First-principles data

Crystal	Space group	Case	Theory	Remark	Result
B2 AgSc	Pm-3m, No. 221	under biaxial strain of +1% in the (001) plane	DFT (r2SCAN)	-	frequency of the lowest Γ-point optical mode (negative values denote imaginary frequencies) 161.9 cm-1
Cu2SnP2	P-3m1	-	DFT (r2SCAN)	-	mean atomic volume 16.8 Å³/atom
rhombohedral La6MoO12	R-3, No. 148	-	DFT-PBEsol	doubtful	electron effective mass m* 4.88 m_0
hexagonal Pt2PbGa2	P6_3/mmc, No. 194	-	PET-MAD-S 1.6 (machine-learned potential)	without LO-TO splitting	maximum zone-center phonon frequency (no LO-TO splitting) 194 cm-1